First-principles data

Q: What does r2SCAN meta-GGA give for the Ti_Al–F_Al pair (with F off-center) in cubic Al in Fm$\bar{3}$m (2.12 Å pair in a 108-site cell, parent sites 2.82 Å apart, 2 host atoms common to both first shells, F–Al coordination number 2)?
A: The minimum F-Al distance is 1.91 angstrom and the off-center displacement of F is 1.40 angstrom.